Formula, Symmetry, Case, Theory, Result
CsAuCdSe2, C2/m, -, DFT (r2SCAN), lattice constant a 6.767 Å; lattice constant b 14.40 Å; lattice constant c 6.455 Å
W6Mo, I4/mmm, "(001) surface, 11.0 Å film", r2SCAN+SOC, density of states within about 0.2 eV of the Fermi level 0.737 states/eV per atom